At the hybrid DFT (HSE06) level, VInO2 [R-3m] shows a formation energy per atom of -2.0 eV atom⁻¹.

According to MS-PBEl, Au5Cu [P4/mmm] has a formation energy per atom of 0.0 eV atom⁻¹.